{"formula": "monoclinic Sn7Ru2La3", "sg": "P2/m", "case": "Sb at the Sn position (SbSn) (site 3 of 4), 1 of 14 replaced", "xc": "r2SCAN meta-GGA", "substitution energy E_sub [eV]": -0.3}
{"formula": "monoclinic AlKSeS", "sg": "C2", "xc": "DFT-LDA", "remark": "doubtful: it includes the strain energy of another functional's geometry", "mixing energy relative to KAlS2 and KAlSe2 in the C2/c structure [meV/atom]": 4.528}
{"formula": "monoclinic Hg3Cd2STe4", "sg": "Cm", "xc": "PET-MAD-S 1.6 (machine-learned potential)", "V/N [Å^3/atom]": 33}
{"formula": "Yb3AuIn3Ge2", "sg": "P-62m", "case": "(10-10) surface, 6.3 Å film", "xc": "GGA-PBEsol", "surface energy γ [J m⁻²]": 1.0}
{"formula": "rhombohedral MoLa3O6", "sg": "R-3", "case": "neutral vacant Mo site (VMo) (site 1 of 2), supercell size: 40 atoms", "xc": "GGA-PBEsol", "remark": "not the ground state; doubtful: two programs disagree under PBEsol", "net spin magnetic moment per cell [Bohr magnetons]": 6}
{"formula": "Zr4CuAs", "sg": "P4/mcc", "xc": "r2SCAN+SOC", "DOS near E_F (about ±0.4 eV) [states/eV per atom]": 0.835}
{"formula": "CaSiN2", "sg": "I-42d", "case": "(110) surface, 3.7 Å film", "xc": "MS1", "remark": "doubtful: it includes the strain energy of another functional's geometry", "surface energy γ [J m⁻²]": 1.5}
{"formula": "Y4Ag", "sg": "I4/mmm", "xc": "r2SCAN meta-GGA", "DOS near E_F (about ±0.4 eV) [states/eV per atom]": 1.408}
{"formula": "tetragonal SnRh2Y", "sg": "I4/mmm", "case": "(100) slab, 4.5 Å thick layer", "xc": "HSE06 hybrid DFT", "remark": "doubtful: it includes the strain energy of another functional's geometry", "surface energy γ [J m⁻²]": 1.1}
{"formula": "rhombohedral AlGa7As7Sb", "sg": "R3m", "case": "neutral vacant Ga site (VGa) (site 4 of 7), 48-site supercell, all Δμ = 0 relative to the elemental phases", "xc": "SevenNet-0+D3(BJ) (machine-learned potential)", "E_form [eV]": 2.3}
{"formula": "trigonal AuMgP", "sg": "P3m1", "case": "(11-20) slab, 4.1 Å thick layer", "xc": "HISS+SOC", "calculated E_g (direct) [eV]": 1.798}
{"formula": "Se", "sg": "Cmcm", "case": "(010) surface, 7.8 Å film", "xc": "r2SCAN meta-GGA", "calculated energy band gap [eV]": 0.0, "experimental value": "bulk Se (hexagonal, P3121): band gap 1.74 eV (300 K)"}
{"formula": "Sr3Ga3Ge2TaO14", "sg": "P321", "case": "neutral Sr vacancy, 46-atom cell, from the pure elements", "xc": "r2SCAN+D3(BJ)-ATM", "E_form [eV]": 11.6}
{"formula": "trigonal Ti4HfTe10", "sg": "P-3m1", "case": "As at the Te position (AsTe) (site 5 of 5), 1 of 30 replaced", "xc": "optB88-vdW", "DOS near E_F (about ±0.4 eV) [states/eV per atom]": 0.459}
{"formula": "tetragonal SnAu2BaSb", "sg": "I-4m2", "case": "(100) slab, 9.4 Å thick layer", "xc": "r2SCAN meta-GGA", "WF [eV]": 3.7}
{"formula": "Ba3Mg4Zn4", "sg": "I-42m", "case": "La substituting for Ba, 1 in 9", "xc": "HISS", "DOS near E_F (about ±0.4 eV) [states/eV per atom]": 0.679}
{"formula": "monoclinic scandium oxyfluoride", "sg": "P2_1/c", "case": "(010) slab, 10.2 Å thick layer", "xc": "DFT-LDA", "calculated energy band gap [eV]": 2.8}
{"formula": "rhombohedral Zr2HfSrN4", "sg": "R3m", "xc": "r2SCAN meta-GGA", "unit-cell edge length a [Å]": 3.285, "cell parameter along the c axis [Å]": 33.61}
{"formula": "orthorhombic Al3NiCoIr", "sg": "Amm2", "case": "(010) slab, 8.2 Å thick layer", "xc": "r2SCAN meta-GGA", "remark": "doubtful", "DOS near E_F (about ±0.2 eV) [states/eV per atom]": 0.351, "spin polarization near the Fermi level [%]": -16.96}
{"formula": "tetragonal Cs2GeBr4ClI", "sg": "I4mm", "xc": "r2SCAN meta-GGA", "Debye temperature derived from elastic moduli [K]": 121.7}
{"formula": "tetragonal SnPtSc2", "sg": "P4/mmm", "case": "(110) slab, 4.6 Å thick layer", "xc": "GGA-PBEsol", "WF [eV]": 3.8}
{"formula": "HfTaB4", "sg": "P6/mmm", "xc": "r2SCAN meta-GGA", "unit-cell edge length a [Å]": 3.114, "cell parameter along the c axis [Å]": 6.763, "density [g cm⁻³]": 11.78, "average nearest-neighbour interatomic distance [Å]": 2.021, "minimum nearest-neighbour distance [Å]": 1.798}
{"formula": "cubic HfRaO3", "sg": "Pm-3m", "case": "neutral vacant Ra site (VRa), 35-site supercell, all Δμ = 0 relative to the elemental phases", "xc": "r2SCAN meta-GGA", "E_form [eV]": 9.4}
{"formula": "Ni6CuAl5", "sg": "C2/m", "case": "Fe substituting for Ni (next to 7 Al, 1 Cu and 6 Ni), 1 in 12", "xc": "r2SCAN+rVV10", "DOS near E_F (about ±0.4 eV) [states/eV per atom]": 0.517}